Simulation summary

The initial uptake of (1-ethyl-1,4-cyclohexadiene)(ethylbenzene)ruthenium with no inhibitor on bare Ru(0001) versus amorphous HfO2 with 6.7 OH per nm² (precursor at 10 Pa) was studied in transition-state theory on optB88-vdW//r²SCAN+rVV10 (no better than guessing on published processes) (remark: r2SCAN+rVV10 missed its lab check on sticking probabilities; first steps on ideal surfaces, not a film's selectivity; one patch of a glass that a learned potential made; the limits are for a further step that takes 1 s or no time; this approach missed its lab check on selectivity; uptake on HfO2 may be too low; uptake on Ru(0001) may be too high), where its lower limit of log10 of the uptake rate on Ru(0001) over that on HfO2 (150 °C) equals 0.0, its lower limit of log10 of the uptake rate on Ru(0001) over that on HfO2 (250 °C) equals 6.0, its lower limit of log10 of the uptake rate on Ru(0001) over that on HfO2 (350 °C) equals 6.1, its upper limit of log10 of the uptake rate on Ru(0001) over that on HfO2 (150 °C) equals 9.1, its upper limit of log10 of the uptake rate on Ru(0001) over that on HfO2 (250 °C) equals 11.2 and its upper limit of log10 of the uptake rate on Ru(0001) over that on HfO2 (350 °C) equals 12.7.